hybrid DFT (HSE06) gives Nb3W4 (space group No. 166) (remark: without LO-TO splitting) a top optical phonon of 251 cm-1.